First-principles data

Formula; Symmetry; Theory; Remark; Result
Sr2CN2F2; P-3m1, no. 164; PBEsol; without LO-TO splitting; highest zone-center phonon 2120 cm-1
RuNi2Zn3; P4/mmm, no. 123; PBEsol; -; "density of states within about 0.2 eV of the Fermi level 0.797 states/eV per atom; elastic constant C11 189.8 GPa; elastic constant C12 196.4 GPa; elastic constant C13 166.4 GPa; elastic constant C33 225.1 GPa; elastic constant C44 124.6 GPa"
LaRhPt; Imma, no. 74; MACE-MPA-0 (machine-learned potential); -; formation energy -0.93 eV/atom
HfPtSe3Te; P3m1; r²SCAN+D3(BJ); -; lowest optical phonon at the zone centre (negative if imaginary) 21.45 cm⁻¹